Calculated properties

| Compound | System | Method | Remark | Result |
|---|---|---|---|---|
| cleavage of SiH2CH3* into CH3* and SiH2* on IrSi(011) terminated by Si (axis convention b < a < c) | - | rev-vdW-DF2 | not checked against measurements | energy change of the surface reaction, each species adsorbed on its own -0.25 eV |
| surface reaction SiHI3_ads → SiI3_ads + H_ads on single-crystal Cu(111) | - | r²SCAN+rVV10//rev-vdW-DF2 | not checked against measurements | energy change of the surface reaction, each species adsorbed on its own -1.20 eV |
| Si(001)-(2×1) with no spectator adsorbates around the reaction site | reaction GeH2C4H9* → GeH2* + H* + CH2C(CH3)2(g) (β-hydride elimination; the group's β H atom goes to a surface Si atom that is three or more bonds from its site) at the two atoms of one dimer (Si-GeH2C4H9 and Si-H), in-plane supercell area 2.36 nm² | RPBE//r²SCAN+rVV10 | not checked against measurements | energy of reaction to the separated products 1.35 eV |
| the reaction MoOI2* → MoOI* + I* on Mo(110) | - | RPBE//rev-vdW-DF2 | this method puts whole depositions too far uphill | energy change of the surface reaction, each species adsorbed on its own -0.55 eV |
| reaction MoH2(Cp)* → MoH(Cp)* + H* on Si-terminated hexagonal MoSi2(10-11) | - | optB88-vdW//rev-vdW-DF2 | this method puts whole depositions too far uphill | energy change of the surface reaction, each species adsorbed on its own -0.25 eV |
| surface reaction RhH(CO)2(ads) + H(ads) → Rh(CO)2(ads) + H2(ads) on Rh(111) | - | optB88-vdW//rev-vdW-DF2 | this method puts whole depositions too far uphill | energy change of the surface reaction, each species adsorbed on its own 0.42 eV |
| the reaction CH3NH2* → CH3NH* + H* on Ru(10-11) | - | optB88-vdW//rev-vdW-DF2 | not checked against measurements | energy change of the surface reaction, each species adsorbed on its own -0.40 eV |
| amorphous HfO2 with 6.7 OH per nm² | reaction [C5H9O2]* + Hf(NMe2)4 → NMe2* + [C5H9O2]Hf(NMe2)3* (Hf(NMe2)4 = tetrakis(dimethylamido)hafnium) at a full inhibitor layer of pivalic acid (bound by tBuCOOH + OH* → C5H9O2* + H2O; 3.3 per nm²), 1.19 nm² cell | HSE06-D3(BJ)//r²SCAN+rVV10 | not checked against measurements; a chelated product may be lower; a product has no bond to the surface, and might desorb; one patch of a glass that a learned potential made | reaction energy to the adsorbed products, relative to the separated reactants 0.19 eV |
| methyl-terminated amorphous SiO2 with residual OH (2.8 Si-CH3 and 1.4 OH per nm²), a model of SiOCH | reaction butanal → C4H8O(CH3)* (in which the surface's Si-C bond parts, with what it took from the surface in brackets), in-plane cell area 1.45 nm² | optB88-vdW//r²SCAN+rVV10 | not checked against measurements; one patch of a glass that a learned potential made; the slab may have a lower form | reaction energy to the adsorbed products, relative to the separated reactants -1.63 eV |
| wurtzite CoO(0001) with 5.7 bridging OH per nm² (a model of native cobalt oxide) | reaction [C4H9S]* + MoCl5 → Cl* + [C4H9S]MoCl4 at a full inhibitor layer of butanethiol (bound by BuSH + OH* → C4H9S* + H2O; 5.7 per nm²), in-plane cell area 1.40 nm² | r²SCAN+rVV10 | not checked against measurements; in the adsorbed product the ligand only bridges to the surface; its electronic state is in doubt; other bonds change too | reaction energy to the adsorbed products, relative to the separated reactants 0.70 eV |
| reaction WH2Cp2* + H* → WHCp2* + H2* on W(110) | - | r²SCAN+rVV10//rev-vdW-DF2 | this method puts whole depositions too far uphill | energy change of the surface reaction, each species adsorbed on its own 0.92 eV |
| splitting of surface-bound AlH(acac) into AlH* and acac* at Co(0001) | acac: acetylacetonate | r²SCAN+rVV10//rev-vdW-DF2 | this method puts whole depositions too far uphill | energy change of the surface reaction, each species adsorbed on its own 1.21 eV |